Simulation summary

Compound & Space group & System & Functional & Remark & Result \\
\hline
Mg₂Al₂Te₂Se₃ & P3̄m1 & positive charge carriers (holes) & r2SCAN + spin-orbit coupling & - & (S²σ/τ)_max at T = 300 K subject to abs(S) ≥ 100 μV/K 4.7 ×10¹⁰ W/(m K² s) \\
Sr2SiO4 & Fddd & at 300 K & r2SCAN & - & κL along a 4.0 W/mK; lattice contribution to the b-axis thermal conductivity 5.5 W/mK; lattice thermal conductivity along the c axis 4.1 W/mK \\
Cu2HgSnTe4 & I-42m & - & HSE06 + spin-orbit coupling & - & carrier concentration n = p in the undoped material at 300 K 1.2e+17 cm^-3; carrier concentration n = p in the undoped material at 600 K 2.4e+18 cm^-3; carrier concentration n = p in the undoped material at 900 K 9e+18 cm^-3 \\
Cu₂MgGeTe₄ & I4̄2m & n-type conduction & r2SCAN + spin-orbit coupling & The undoped crystal's own electrons and holes change the coefficient by 10 μV/K or more up to 10¹⁸ per cm³ at 300 K, up to 10¹⁹ at 600 K and up to 10²⁰ at 900 K, and the second set's often at heavier doping and lower temperature too. Those values hang on the gap, and on giving electrons and holes the same relaxation time. r2SCAN usually makes a gap too narrow. HSE06 gives these bands a gap of 0.71 eV & Seebeck coefficient at 300 K and a carrier concentration of 1e+18 cm⁻³ -401 uV/K; Seebeck coefficient at 300 K and a carrier concentration of 1e+19 cm⁻³ -228 uV/K; Seebeck coefficient at 300 K and a carrier concentration of 1e+20 cm⁻³ -82 uV/K; Seebeck coefficient at 300 K and a carrier concentration of 1e+21 cm⁻³ -36 uV/K \\
BaBiMgF₇ & P2₁/c & - & r2SCAN & - & cv at 298 K 0.436 J g⁻¹ K⁻¹ \\
ordered Cd₀.₂₅Zn₀.₇₅Se & P4̄3m & n-type conduction & HSE06 + spin-orbit coupling & - & Seebeck coefficient at 300 K and a carrier concentration of 1e+18 cm⁻³ -235 uV/K; Seebeck coefficient at 300 K and a carrier concentration of 1e+19 cm⁻³ -82 uV/K; Seebeck coefficient at 300 K and a carrier concentration of 1e+20 cm⁻³ -22 uV/K \\
AgAs3O8 & C2/m & - & r2SCAN & - & low-frequency dielectric constant 10.3 \\
ordered Ba₀.₂Sr₀.₈O & C2/m & n-type conduction & r2SCAN + spin-orbit coupling & - & Seebeck coefficient at 900 K and a carrier concentration of 1e+18 cm⁻³ -661 uV/K; Seebeck coefficient at 900 K and a carrier concentration of 1e+19 cm⁻³ -463 uV/K; Seebeck coefficient at 900 K and a carrier concentration of 1e+20 cm⁻³ -269 uV/K; Seebeck coefficient at 900 K and a carrier concentration of 1e+21 cm⁻³ -100 uV/K \\
Li2CrCl4 & C2/m & - & r2SCAN+U & - & square root of the a-axis mean-square displacement of Li at 298 K 0.224 Å; rms displacement of Li along the b axis at 298 K 0.166 Å; rms thermal displacement of Li atoms parallel to c at 298 K 0.217 Å; square root of the a-axis mean-square displacement of Cr at 298 K 0.135 Å; rms displacement of Cr along the b axis at 298 K 0.109 Å; rms thermal displacement of Cr atoms parallel to c at 298 K 0.125 Å \\
Y₅ScN₆ & C2/m & positive charge carriers (holes) & r2SCAN + spin-orbit coupling & The undoped crystal's own electrons and holes change the coefficient by 10 μV/K or more up to 10¹⁸ per cm³ at 600 K and up to 10¹⁹ at 900 K, and the second set's often at heavier doping and lower temperature too. Those values, of which some even have their sign reversed, hang on the gap, and on giving electrons and holes the same relaxation time. r2SCAN usually makes a gap too narrow. HSE06 gives these bands a gap of 1.05 eV & Seebeck coefficient at 600 K and a carrier concentration of 1e+18 cm⁻³ 363 uV/K; Seebeck coefficient at 600 K and a carrier concentration of 1e+19 cm⁻³ 416 uV/K; Seebeck coefficient at 600 K and a carrier concentration of 1e+20 cm⁻³ 231 uV/K; Seebeck coefficient at 600 K and a carrier concentration of 1e+21 cm⁻³ 90 uV/K \\
KSc₂F₇ & Cmmm & positive charge carriers (holes) & HSE06 + spin-orbit coupling & The holes are so heavy that they may hop rather than move in bands, which the calculation assumes & Seebeck coefficient at 900 K and a carrier concentration of 1e+18 cm⁻³ 913 uV/K; Seebeck coefficient at 900 K and a carrier concentration of 1e+19 cm⁻³ 714 uV/K; Seebeck coefficient at 900 K and a carrier concentration of 1e+20 cm⁻³ 516 uV/K; Seebeck coefficient at 900 K and a carrier concentration of 1e+21 cm⁻³ 318 uV/K \\
BaCu2GeSeS3 & P1 & - & r2SCAN + spin-orbit coupling & The undoped crystal's own electrons and holes change the coefficient by 10 μV/K or more up to 10¹⁸ per cm³ at 900 K, and the second set's often at heavier doping and lower temperature too. Those values hang on the gap, and on giving electrons and holes the same relaxation time. r2SCAN usually makes a gap too narrow. HSE06 gives these bands a gap of 1.60 eV & ratio of electrical conductivity to relaxation time along the highest-conductivity axis at 600 K without doping 0.0016 ×10¹⁸ per Ω m s; ratio of electrical conductivity to relaxation time along the highest-conductivity axis at 900 K without doping 0.037 ×10¹⁸ per Ω m s; undoped electrical conductivity normalised by relaxation time τ (second principal axis, 600 K) 0.0014 ×10¹⁸ per Ω m s; undoped electrical conductivity normalised by relaxation time τ (second principal axis, 900 K) 0.032 ×10¹⁸ per Ω m s; lowest principal conductivity over scattering time at 600 K without doping 0.0012 ×10¹⁸ per Ω m s; lowest principal conductivity over scattering time at 900 K without doping 0.029 ×10¹⁸ per Ω m s \\